Formula, Case, Method, Remark, Desorption energy of the gas-phase product [eV]
pristine GaN(10-10), "etch step *NH2 + *NH → *N + NH3(g) (NH3 forming from NH2 and a neighbouring NH; once the site has reacted with 3 HBr), 0.99 nm² cell", HSE06-D3(BJ)//r2SCAN+rVV10, not checked against measurements; a better way to the gas may need less; includes a rearrangement after desorption, 1.35
H/Ge(110) at a coverage of one H on every top-layer Ge atom, "etch step (*Ge)(*GeH)GeF2 + HF(g) + H2O(g) → (*GeH)GeF3 + *GeH + H2O(g) (HF breaking the Ge-Ge back bond, with H2O as the proton's relay; once the site has reacted with 1 HF), 1.36 nm² cell", HSE06-D3(BJ)//r2SCAN+rVV10, not checked against measurements; a better way to the gas may need less; other bonds change too, 0.29